With SCAN, we obtain for Mg2ScTiRh2Pt2 (space group P-42m) (remark: doubtful: it includes the strain energy of another functional's geometry) a ΔH_f of -1.04 eV per atom. Calculations on Sr2AgB2S6 (space group C2/m) with HSE06 yield a theoretical energy gap of 0.00 eV. With r2SCAN+rVV10, we obtain for a neutral interstitial N atom (N_i) in TaFePt14 (space group P4/mmm) (32-atom cell) a DOS near E_F (about ±0.4 eV) of 0.884 states/eV per atom, a spin polarization near the Fermi level of -3.43 %, a total magnetic moment per cell of 10.24 μB and a highest spin magnetic moment among all atomic sites of 3.593 μB. Calculations on Ga8Al4As2BiSb9 (space group Cm) (far pair) with HSE06 yield a theoretical highest occupied to lowest unoccupied eigenvalue gap of 0.126 eV. Calculations on the (110) CsBr2 surface (space group I4/mmm) (10.3 Å film) with PBEsol yield a conduction band minimum below the vacuum level of 3.52 eV. With r2SCAN+SOC, we obtain for Sr3LaIn4 (space group P4/mmm) a DOS near E_F (about ±0.4 eV) of 0.540 states/eV per atom. Calculations on Ba4Au3 (space group R-3m) with PBEsol (remark: without LO-TO splitting) yield a highest-frequency Γ mode without LO–TO splitting of 87 cm⁻¹. With PBEsol, we obtain for a neutral Ir vacancy (site 2 of 2) in Y5Ir2Pb (space group Fmmm) (32-atom cell, from the pure elements) a defect formation enthalpy ΔH_f of 2.21 eV.